First-principles data

An O atom (bonded to 1 In and 3 Zn; 3.04 Å from the defect) at interstitial H (charge -1; as H on metal; nearest metals Zn at 1.7 Å, In at 2.1 Å, Zn at 2.9 Å, In at 2.9 Å and Ga at 3.3 Å) in low-density non-crystalline InGaZnO4 (mass density 4.75 g/cm³) was studied in LAK on r²SCAN geometries (remark: such values missed their lab check; a learned potential made the glass; usually not the lowest form at this charge), where its ¹⁷O QCC (C_Q) equals 3.61 MHz.